First-principles data

BaAuSb2 in Cmcm by r²SCAN+rVV10 → enthalpy of formation -0.7 eV atom⁻¹
MgScTa₂N₄ in P2/m by r2SCAN → average Mg Bader charge 1.73 e, average Sc Bader charge 1.79 e, average Ta Bader charge 2.13 e, average N Bader charge -1.95 e
K4CrNp3S8 in R-3m by r²SCAN+rVV10 → magnitude of the Cr spin magnetic moment with spin-orbit coupling 3.32 μB, magnitude of the Np spin magnetic moment with spin-orbit coupling 3.38 μB, net μ_spin (SOC) 14.61 μB per formula unit
O3-NaTiS₂ in R3̄m by r2SCAN → fractional change in magnetic moment per fractional change in volume 0.26, K 63.0 GPa